Simulation summary

short-circuited Mo(110)/Pca2_1-Hf₀.₅Zr₀.₅O₂(001)/Mo(110) heterostructure, 8 cation planes thick, ordered alloy, bcc Mo strained to fit the film, abrupt single-domain model, polarization counted from cubic fluorite, polarized from bottom to top, with one O vacancy between cation planes 3 and 4 from the bottom, on a site that is fourfold in the bulk, one per 79 Å², neutral cell
functional: r2SCAN+rVV10
remark: not checked against measurements
ΔE_vac (ref. O₂, 0 K, uncorrected): 6.57 eV
number of electrons accepted from the defect by the atoms of the bottom electrode itself, from Bader charge analysis: -0.01
number of electrons donated by the defect to the top electrode's own atoms (Bader analysis): 0.01

Pca2_1 Hf₀.₅Zr₀.₅O₂(111) ferroelectric capacitor with Rh(111) electrodes under short-circuit boundary conditions, 6 cation planes thick, ordered alloy, fcc Rh strained to fit the film, abrupt single-domain model, polarization counted from cubic fluorite, polarized from bottom to top, with one O vacancy in the outermost layer at the top interface, one per 45 Å², neutral cell
functional: PBEsol with a finer k-mesh on r2SCAN+rVV10 geometries
remark: not checked against measurements
ΔE_vac (ref. O₂, 0 K, uncorrected): 3.27 eV